Q: What does DFT (PBE) give for ordered AlSb<sub>0.75</sub>P<sub>0.25</sub> (space group #38) (Imm2 order) (remark: doubtful: it includes the strain energy of another functional's geometry)?
A: The formation energy per atom is -0.25 eV/atom.

Q: What does DFT-LDA give for CrW (space group #65)?
A: The density of states within about 0.2 eV of the Fermi energy is 0.686 states/eV per atom and the avg. Fermi velocity v<sub>F</sub> is 5.490 10⁵ m/s.

Q: What does DFT-LDA give for SnGe2N4 (space group Imma) (+1.5% biaxial strain in the (001) plane, other dimensions held)?
A: The calculated electronic band gap is 0.26 eV.

Task: estimate the DFT (PBEsol) result for SrSe (space group #225) (+3.6% shear strain between [001] and [110]).
Answer: calculated electronic band gap 1.89 eV
Experiment gives unstrained SrSe (NaCl type, Fm-3m) an optical gap of 3.73 eV (300 K, absorption edge).

Task: estimate the DFT (PBEsol) result for HfZr<sub>2</sub>N<sub>3</sub> (space group #164).
Answer: density of states within about 0.2 eV of the Fermi energy 0.309 states/eV per atom

Q: What does TPSS give for AuIn<sub>4</sub> (space group #68)?
A: The density of states within about 0.2 eV of the Fermi energy is 0.391 states/eV per atom.

Q: What does PET-MAD-S 1.6 (machine-learned potential) give for ZrTaSi2 (space group P21/m)?
A: The formation energy per atom is -0.73 eV/atom.

Task: estimate the WC result for HgZrN<sub>2</sub> (space group #166).
Answer: formation energy per atom -0.76 eV/atom